Computed values

Q: What does DFT (PBEsol) give for YRh2B2C in Fmmm?
A: The average volume per atom is 12 Å³ per atom.

Q: What does r2SCAN meta-GGA give for Bi5Sb7 in #8?
A: The average volume per atom is 34 Å³ per atom.

Q: What does DFT (PBEsol) give for Mg2AgInS4 in #42?
A: The average volume per atom is 23 Å³ per atom.

Task: estimate the SevenNet-l3i5 (machine-learned potential) result for HgAl4Sb4Te in #8.
Answer: average volume per atom 31 Å³ per atom

Q: What does r2SCAN meta-GGA give for Hf3ZrNi2Ge2Si2 in #8?
A: The average volume per atom is 16 Å³ per atom.

Q: What does vdW-DF3-opt1 give for Au4Cu2LiZn2 in C2/m?
A: The average volume per atom is 15 Å³ per atom.

Task: estimate the MACE-MPA-0+D3(BJ) (machine-learned potential) result for Ba2Bi3SbO8 in #8.
Answer: average volume per atom 21 Å³ per atom

Q: What does CHGNet 0.3.0 (machine-learned potential) give for NiBiO4 in #109?
A: The average volume per atom is 12 Å³ per atom.